DFT results

1. Pt3Ge2 (No. 63): TASK (remark: not checked against measurements; the lattice has imaginary phonons at 295 K in one or more functionals) A_FS (sum of spin-up and spin-down) 23.5 Å⁻², average carrier speed at the Fermi level 8.11 ×10⁵ m/s, DOS at E_F 0.321 states/(eV atom)